Simulation summary

Q: What does rev-vdW-DF2 give for the band of the In-O stretch of OH bonded to Ga and In (mixed with the skeletal bend at OH bonded to Ga and In; skeletal bend at Mo bonded to Cl and four O; one mode per cell) at the reacting site before the step O-H* + O-MoO2Cl* → (O)2MoO2* + HCl (earlier: MoO2Cl2 binds at O-H and loses Cl as HCl) on amorphous InGaZnO4 with 6.9 OH per nm² (1.2 nm² cell) (remark: one small patch, and a learned potential made the glass)?
A: The mean length of the stretching bonds is 2.193 Å.

Task: estimate the r²SCAN result for an added F atom (bonded to 5 Ti at 2.18 to 2.41 Å; in the electrode's outer plane) at F on N's site (in the electrode's outer plane) in a stack of monoclinic ZrO2(010) between TiN(001) electrodes with 5.5 more O per nm² (remark: one small model of the interface).
Answer: Bader charge of F (ground state) -0.86 e